hybrid DFT (HSE06) predicts that nitrogen-site boron (B(N)) (next to 3 Ta and 2 Y) in orthorhombic YTa2N4 (space group Cmcm, orthorhombic) (on 1 of 24 sublattice sites) has a substitution energy of 3.60 eV.
HSE06+D3(BJ) predicts that selenium-site sulfur (S(Se)) (next to 2 In, 1 Sb and 1 Se) in monoclinic InSbSe4 (space group P2/m, monoclinic) (on 1 of 16 sublattice sites) (remark: doubtful: it includes the strain energy of another functional's geometry) has a substitution energy of -0.11 eV.
MACE-MPA-0 (machine-learned potential) predicts that rubidium-site calcium (Ca(Rb)) in orthorhombic CsRb2MgBr5 (space group Immm, orthorhombic) (on 1 of 8 sublattice sites) has a substitution energy of -0.33 eV.
DFT (PBEsol) gives arsenic-site aluminum (Al(As)) in tetragonal Pt5ZnAs (space group P4/mmm, tetragonal) (on 1 of 4 sublattice sites) a substitution energy of -0.73 eV.
DFT (r2SCAN) gives copper-site lithium (Li(Cu)) in tetragonal CuAl7 (space group P4/mmm, tetragonal) (on 1 of 4 sublattice sites) a substitution energy of 0.00 eV.
rMS-RPBEl gives Tl substituting for In in InBiTe2 (space group R3m) (1 in 7) (remark: doubtful: it includes the strain energy of another functional's geometry) a substitution energy of -0.33 eV.
PET-OMat-S (machine-learned potential) gives tellurium-site gallium (Ga(Te)) in trigonal cesium tellurite (Cs2TeO3) (space group P3, trigonal) (on 1 of 6 sublattice sites) a substitution energy of 1.04 eV.
r2SCAN-L gives tin-site aluminum (Al(Sn)) in rhombohedral SnSb2Te4 (space group R-3m, rhombohedral) (on 1 of 4 sublattice sites) (remark: doubtful: it includes the strain energy of another functional's geometry) a substitution energy of 0.34 eV.
hybrid DFT (HSE06) gives silicon-site iridium (Ir(Si)) (site 5 of 5) in trigonal silicon carbide (SiC) (space group P3m1, trigonal) (on 1 of 20 sublattice sites) (remark: doubtful: it includes the strain energy of another functional's geometry) a substitution energy of 4.73 eV.
optPBE-vdW gives palladium-site silver (Ag(Pd)) in orthorhombic LaPd (space group Pnma, orthorhombic) (on 1 of 16 sublattice sites) (remark: doubtful: it includes the strain energy of another functional's geometry) a substitution energy of 1.14 eV.
hybrid DFT (HSE06) predicts that cobalt-site beryllium (Be(Co)) in Heusler MnCo2Si (on 1 of 16 sublattice sites) (remark: doubtful: it includes the strain energy of another functional's geometry) has a substitution energy of 0.47 eV.
r2SCAN-L gives Nb substituting for W in V3W (space group P4/mmm) (1 in 8) (remark: doubtful: it includes the strain energy of another functional's geometry) a substitution energy of 0.41 eV.
MACE-MPA-0 (machine-learned potential) gives As substituting for Ge (site 4 of 5) in SnGe5 (space group P63mc) (1 in 40) a substitution energy of 0.09 eV.
MS2 predicts that phosphorus-site silicon (Si(P)) (site 4 of 6) in trigonal AlB2P3 (space group P3m1, trigonal) (on 1 of 18 sublattice sites) (remark: doubtful: it includes the strain energy of another functional's geometry) has a substitution energy of 2.08 eV.
MS-B86bl predicts that Si substituting for Al (12-fold site) in Au7Al5 (space group C2/m) (1 in 15) (remark: doubtful: it includes the strain energy of another functional's geometry) has a substitution energy of 1.22 eV.
DFT (PBEsol) gives yttrium-site calcium (Ca(Y)) in C15 YCo2 (on 1 of 8 sublattice sites) a substitution energy of 1.02 eV.